DFT results

crystal & space group & functional & result \\
\hline
CaF6Zn2 & C2/m, monoclinic & r2SCAN & distance to the next valence band 0.04 eV \\
Fe2O8Sr3Y & Cm, monoclinic & HSE06 & theoretical least direct gap 1.30 eV \\
GaRu2Sc & Fm-3m, cubic & r2SCAN & energy of formation -0.5 eV/atom \\
Cd2Na3Pd3 & P-62m, hexagonal & r2SCAN & mean Bader charge (Na) 0.75 e; mean Bader charge (Pd) -0.87 e; mean Bader charge (Cd) 0.19 e \\
MoNb14Pt & P4/mmm, tetragonal & r2SCAN & states at the Fermi level per eV per atom of its element (Nb 4d) 0.77; states at the Fermi level per eV per atom of its element (Mo 4d) 0.69; states at the Fermi level per eV per atom of its element (Pt 5d) 0.18 \\
LaPtCuSn2 & P21/m & r2SCAN & unscreened plasma energy of free electrons 4.94 eV; least unscreened plasma energy over polarisations 4.08 eV; lowest plasmon 12.94 eV; sunlight absorbed by an opaque piece 44 %; daylight through a 10 nm film 30 %; width of hyperbolic range 0.00 eV \\
Br4LiSc & P2/m, monoclinic & HSE06 & theoretical band gap 3.6 eV \\
O6PtRh2Zn & Cmmm, orthorhombic & r2SCAN & net moment 0.2 μB/atom \\